Within PBE, the (110) surface of WGeSi [I4mm] (11.6 Å film) is found to have a density of electronic states g(E) within roughly 0.2 eV on either side of the Fermi level of 0.628 states/eV per atom.

Within HSE06, a freestanding sheet of BiSbSe3 [R3m] (2 monolayers) is found to have a calculated direct band gap of 0.742 eV.

Within r2SCAN, the (11-20) face of lanthanum yttrium oxide (LaYO3) [P3m1] (9.5 Å slab) is found to have a calculated direct band gap of 3.534 eV.

Within SevenNet-l3i5 (machine-learned potential), an O substitutional on N (site 2 of 2) in β-silicon nitride [P6_3/m] (1/16 substitution) is found to have a substitution energy of -1.1 eV.

A neutral Si-on-Ge antisite in GeSiN2O [Cm] (30-atom cell, from the pure elements) was studied in MACE-MPA-0+D3(BJ) (machine-learned potential), where its formation enthalpy equals -2.7 eV.

S substituting for N (next to 3 Al and 1 Ga) in GaAl3N2As2 [R3m] (1 in 8) was studied in PBEsol, where its density of electronic states g(E) within roughly 0.4 eV on either side of the Fermi level equals 0.146 states/eV per atom.

As measured, NiSi (Pnma) has a work function of 4.82 eV. Within PBEsol, the B20 nickel monosilicide(110) surface [P2_13] (9.5 Å slab) is found to have a workfunction of 4.8 eV.

Within rev-vdW-DF2, the (110) surface of TaMo4 [I4/m] (5.0 Å film) (remark: doubtful: it includes the strain energy of another functional's geometry) is found to have a surface energy σ of 3.5 J/m^2.